First-principles data

compound & space group & system & functional & remark & result \\
\hline
an isolated pair of neutral Cd atoms & - & lowest electronic state found, the interaction energy over the bare nuclei's repulsion & scalar-relativistic r²SCAN & not checked against measurements & screening function (2.4 Å apart) 5.78e-05; screening function (2.6 Å apart) 2.25e-05; screening function (2.8 Å apart) 4.77e-06; screening function (3 Å apart) -3.69e-06 \\
InGaZnO4 in a low-density amorphous state at 5.24 g/cm³ & - & Zn atom (bonded to 3 O; to 4 O without the defect; 1.57 Å from the defect) at an O vacancy (charge 0; the missing O was bonded to 1 Ga and 2 Zn; nearest metals Zn at 1.4 Å, Zn at 1.6 Å, Ga at 1.6 Å, Zn at 3.5 Å and Ga at 3.6 Å) & r²SCAN & not checked against measurements; a learned potential made the glass; with the core hole its sign may differ & initial-state Zn 1s binding-energy shift (relative to its element's mean in the defect-free film) 0.68 eV; initial-state Zn 1s binding-energy shift (relative to the same atom without the defect) 1.12 eV \\
polar o-ZrO2 with 6.25% of the cations replaced by Sr, placed by filling adjacent cation planes normal to its b axis in turn, and 3.12% of the O sites vacant for compensation & - & variable-cell relaxation to zero stress, Zr30Sr2O62 supercell & DFT-LDA & - & mean static permittivity (at fixed strain) 24.6; static permittivity along the long axis a (at fixed strain) 21.9; static permittivity along b (at fixed strain) 25.1; static permittivity along the polar axis c (at fixed strain) 26.8 \\
second intermediate of Si-O bond breaking in the aqueous etching of SiO2 by HF (modeled with the Si(OSiH3)3-OH cluster) & - & 3 further explicit waters, etchant at 1 mol/L, associative path; at this point: adduct & ωB97M-V/SMD//B3LYP-D4 & - & Si-O Wiberg bond order (bond to the leaving group) 0.41; intrinsic atomic orbital charge on the central Si 1.91 e; intrinsic atomic orbital charge on the leaving O -0.71 e; Si-F Wiberg bond order (new bond) 0.48 \\
cubic Pt (platinum) & Fm-3m & free-standing (111) nanofilm (thickness 1.36 nm), 6-layer slab & GGA-PBEsol & - & relaxed interlayer spacing (layers 1 and 2 from the top) 2.281 Å; relaxed interlayer spacing (layers 2 and 3 from the top) 2.250 Å; relaxed interlayer spacing (layers 3 and 4 from the top) 2.242 Å \\
the reaction AlH(CH3)F* → Al(CH3)F* + H* on Al/Ir-terminated IrAl(110) & - & - & r²SCAN+rVV10//rev-vdW-DF2 & the same calculation in rev-vdW-DF2 missed its lab check; no saddle was found on the path & energy of the proposed path's top relative to the gas-phase reactant -3.37 eV \\
cubic Si (silicon) & Fd-3m & lattice Si atom given an initial recoil energy, struck atom bonded to 4 Si, 144 atoms per cell, 0 K, momentum transfer along [-1 0.19 0], 47° off the direction to a bonded atom, Si lying 4.3 Å downrange at a lateral offset of 1.5 Å & r²SCAN molecular dynamics & - & greatest kinetic energy of any other atom (after a recoil of 6.91 eV) 1.1 eV; greatest kinetic energy of any other atom (after a recoil of 9.95 eV) 2.5 eV; greatest kinetic energy of any other atom (after a recoil of 11.9 eV) 1.4 eV; greatest kinetic energy of any other atom (after a recoil of 14.3 eV) 1.9 eV; greatest kinetic energy of any other atom (after a recoil of 17.2 eV) 2.8 eV; greatest kinetic energy of any other atom (after a recoil of 20.6 eV) 3.3 eV \\
clean (110) facet of W & - & tetrakis(tert-butoxo)hafnium adsorbed on a full inhibitor layer of ethanol (bound by EtOH → C2H5O* + ½ H2; 6.7 per nm²), 1.48 nm² surface unit cell, gas-phase pressure of 10 Pa & transition-state theory on rev-vdW-DF2//r²SCAN+rVV10 & not checked against measurements; with estimated vibrations & log10 of the equilibrium fractional coverage by the intact molecule, ignoring reactions (250 °C) -11.2 \\
gaseous As(NHMe)2 & - & name: bis(methylamido)arsenic & ωB97M-V//ωB97X-D3(BJ) & not checked against measurements & adiabatic ionization energy 5.87 eV \\
a-In-Zn-O (cation ratio In:Zn = 1:5) & - & In atom (bonded to 5 O; 2.88 Å from the defect) at an O vacancy holding one H (charge +1; as H on metal; the missing O was bonded to 3 In; nearest metals In at 2.1 Å, In at 2.2 Å, In at 2.9 Å, In at 3.5 Å and Zn at 3.6 Å) & r²SCAN & not checked against measurements; a learned potential made the glass; without the cell's charged background, about 0.2 eV higher per unit of positive charge; with the core hole its sign may differ & initial-state In 1s binding-energy shift (relative to its element's mean in the defect-free film) 0.09 eV; initial-state In 1s binding-energy shift (relative to the same atom without the defect) 0.19 eV \\
gas-phase dissociative ionization e⁻ + TiCp(NH2)2 → Ti(NH2)2⁺ + Cp + 2 e⁻ & - & - & PBE0-D3(BJ)//ωB97X-D3(BJ) & not checked against measurements & thermochemical threshold energy at 0 K 10.48 eV \\
the gas-phase dissociative ionization e⁻ + SiF2(OH)2 → SiF(OH)2 + F⁺ + 2 e⁻ & - & - & r²SCAN-D4//ωB97X-D3(BJ) & not checked against measurements & thermochemical threshold energy at 0 K 24.38 eV \\
electron-impact polar dissociation of CuBr gas to Br⁻ + Cu⁺ & - & - & ωB97M-V//ωB97X-D3(BJ) & not checked against measurements & thermochemical threshold energy at 0 K 7.73 eV \\
Si nitride Si-N bond cleavage by HF2⁻ (Si(OH)3-N(SiH3)2 cluster, aqueous phase) & - & plus 3 explicit H2O, etchant conc. 1 M, proceeding associatively & ωB97M-V/SMD//B3LYP-D4 & this method missed its lab check; the change with temperature is unreliable; ωB97M-V's Si-N barriers are far below those from measured etch rates & Gibbs energy barrier at 80 °C (largest rise from the reactants or any minimum reached first) 79.1 kJ/mol; log10 of the Eyring rate per bond in s⁻¹ (80 °C, 1 mol/L of etchant) 1.2 \\
pair of neutral Al and Ga atoms in vacuum & - & lowest electronic state found, relative to the separated-atom limit & scalar-relativistic PBE0 & not checked against measurements & interaction energy (1.1 Å apart) 41.93 eV; interaction energy (1.2 Å apart) 28.42 eV; interaction energy (1.3 Å apart) 19.44 eV; interaction energy (1.4 Å apart) 13.19 eV; interaction energy (1.5 Å apart) 8.726 eV; interaction energy (1.6 Å apart) 5.514 eV \\
Hf0.5Zr0.5O2 in the tetragonal P42/nmc structure with Cr replacing 12.5% of the cations, charge-balanced by vacancies on 3.12% of the O sites & - & zero stress, one Hf14Zr14Cr4O62 special quasirandom structure (SQS) & DFT-LDA & the same calculation in r2SCAN+rVV10 missed its lab check; the tetragonal cell is distorted, and is tetragonal only on average & mean static permittivity (at fixed strain) 27.5; lowest principal static permittivity (at fixed strain) 22.4; middle principal static permittivity (at fixed strain) 28.1; highest principal static permittivity (at fixed strain) 31.9 \\